DFT results

SrBiBS4 (space group C2/m), (001) surface, 14.6 Å film | HSE12 | ionization potential 6.57 eV